DFT results

We ran RPBE//rev-vdW-DF2 on Ru(cyclo[C(CHCH3)CHCHCHCHCH])(CH2CHCHCH2) on Ru(0001) (remark: the same calculation in rev-vdW-DF2 missed its lab check) and found that its ΔEf (vs. Ru(s), CH4(g), H2(g)) is 14.03 eV.